DFT results

GaPSSe3 in P1, lattice parameters set to AlPSSe3 values | HSE06 | calculated direct gap Eg,dir 2.977 eV
NNiTi3 in Cmcm, lattice parameters set to Zr3NiN values | HSE06 | density of states within about 0.2 eV of the Fermi energy 0.556 states/eV per atom
MgPt5 in Cmmm, +1.5% uniaxial strain along [100] | EAM (force field) | frequency of the lowest Γ-point optical mode (negative values denote imaginary frequencies) 80.32 cm-1
ordered HfZr0.5Ti0.5Si in Fmm2 | r²SCAN+SOC | V/N 18 Å3/atom
Co2Ge2LaZr in P-3m1 | LDA | density of states within about 0.2 eV of the Fermi energy 0.657 states/eV per atom
Ba2S4SrZn in Cmmm | r²SCAN+rVV10 | calculated direct gap Eg,dir 1.602 eV
Bi3Ga3Se5Te in Cm | MACE-MPA-0 (machine-learned potential) | V/N 28 Å3/atom
ordered Mg0.5Zn0.5I1.5Br0.5 in P1 | rVV10 | shear modulus (VRH average) 3.74 GPa | E_Hill 10.00 GPa | νH 0.337
ordered Na0.5Rb0.5Te0.5Se0.5 in P3m1 | N12-SX | calculated direct gap Eg,dir 1.811 eV | directionally averaged hole effective mass (harmonic mean) 1.070 m_e
ordered Mg0.75Cd0.25O in P-6m2 | AM05 | frequency of the lowest Γ-point optical mode (negative values denote imaginary frequencies) 115.7 cm-1
AlCuNi2 in P4/mmm | HSE03 | frequency of the lowest Γ-point optical mode (negative values denote imaginary frequencies) 168.2 cm-1
Br6GaRb2Y in R-3 | r2SCAN | frequency of the lowest Γ-point optical mode (negative values denote imaginary frequencies) 11.05 cm-1 | one-third of the trace of the high-frequency dielectric tensor 3.290 | isotropically averaged refractive index n(λ → ∞) 1.814 | optical anisotropy Δn (ne − no) -0.034
InMn in Pm-3m | SevenNet-0 (machine-learned potential) (remark: not the ground state; without LO-TO splitting) | highest Γ-point phonon frequency 145 cm-1
Al4Ir5Ta in P4/mmm | PET-OMAD-S (machine-learned potential) | E_f -0.9 eV per atom
In2La3Si in P-3m1 | PBEsol | density of states within about 0.2 eV of the Fermi energy 0.507 states/eV per atom | shear modulus (VRH average) 19.86 GPa | E_Hill 53.49 GPa | single-crystal elastic constant C11 96.23 GPa | single-crystal elastic constant C12 52.14 GPa | single-crystal elastic constant C13 30.66 GPa
Cl6LiMn in C2/m | r²SCAN+rVV10 | V/N 22 Å3/atom